Computed values

RbVOBr₂Cl₂ in C2 | HSE06 (remark: doubtful: it relaxed to a cell whose proportions differ from the given one's by over 8%) | harmonic mean of the directional hole effective masses 2.600 mₑ | maximum zone-centre vibrational frequency of the computational cell 1114 cm^-1 | E_mix (ref. RbVOBr₄ and RbVOCl₄, both C2) 2.860 meV per atom
BaCa₂SrTaNbO₉ in P3m1 | r²SCAN (remark: doubtful) | harmonic mean of the directional hole effective masses 1.962 mₑ
BiNO₂F₆ in Cmmm | r2SCAN-L (remark: doubtful) | harmonic mean of the directional hole effective masses 4.805 mₑ
In2Ga2AlAs3P2 in Cm | r2SCAN+D3(BJ) | harmonic mean of the directional hole effective masses 0.182 mₑ | E_mix (ref. In₂Ga₂AlP₅ and In₂Ga₂AlAs₅, both Imm2) 6.421 meV per atom